Computed values

PBEsol with spin–orbit coupling run on Y₄Sb₃Te [Pmmm, orthorhombic] finished: ħω_p,a = 3.6 eV, ωp (E ∥ b) = 3.6 eV, plasma energy along the c axis = 3.5 eV
r2SCAN run on SrNiIn₄ [Cmcm, orthorhombic] finished: Tc (μ* = 0.10) = 0.19 K, Tc (μ* = 0.16) = 0.00 K
HSE06 with spin–orbit coupling run on Lu₃ScO₆ [R-3, rhombohedral], free carriers (electrons) finished: thermopower at room temperature for a doping level of 1e+18 cm⁻³ = -389 uV/K, thermopower at room temperature for a doping level of 1e+19 cm⁻³ = -200 uV/K, thermopower at room temperature for a doping level of 1e+20 cm⁻³ = -63 uV/K
r²SCAN+rVV10 run on Sr₄BiSbO [I4mm, tetragonal], at T = 300 K finished: upper cut-off frequency enclosing 50% of the integrated spectral thermal conductivity κ(ω) = 39 cm-1, upper cut-off frequency enclosing 90% of the integrated spectral thermal conductivity κ(ω) = 155 cm-1